Compound, System, Method, Remark, "Lanthanum dissolution energy (hexagonal La2O3 + HF in, monoclinic HfO2 + H2O out) [eV per La]", Unsigned change in vacuum-level step relative to the undoped film [eV]
"m-Hf0.5Zr0.5O2 (-111) slab in vacuum (P21/c, 6 cation layers)", "Hf and Zr in alternate planes, bare, doped with 1 La for Hf and 1 F for O per 44 Å² cell, dopants in the middle layers", r2SCAN+rVV10, not checked against measurements, 0.093, 0.37